{"compound": "CuIr", "space_group": "No. 221", "method": "HSE12", "volume [Å³/atom]": 12.8}
{"compound": "CuGaHg2Se4", "space_group": "No. 82", "method": "DFT-r2SCAN", "volume [Å³/atom]": 25.4}